Calculated properties

[PBEsol] (101̄0) Cd2 Se3 Zn1 surface (space group P31m), 6.3 Å thick film: ionization potential = 5.93 eV
[mTASK] BaZrWN4 (space group P21/m), (100) surface, 10.9 Å film: ionization potential = 4.40 eV
[BEEF-vdW] (100) Ga3 N2 P1 surface (space group Imm2), 5.1 Å thick film: ionization potential = 5.59 eV
[r2SCAN] uranyl fluoride (UO₂F₂), two-dimensional crystal: ionization potential = 9.22 eV
[HSE06] As2 Cs2 In2 S1, thin (110)-oriented layer, around 12 Å in thickness, indices relative to the ordered structure's axes, outermost Cs exchanged for K: ionization potential = 4.13 eV
[HSE06] (010) Bi1 La1 O2 Se1 surface (space group P2₁/m), 8.1 Å thick film: ionization potential = 4.78 eV
[HISS+SOC] (110) Cs2 F6 Rb1 Sc1 surface (space group Fm3̄m), 13.2 Å thick film: ionization potential = 9.37 eV
[vdW-DF] (100) Ba2 Cl1 In1 O3 surface (space group P4/nmm), 6.3 Å thick film: ionization potential = 4.20 eV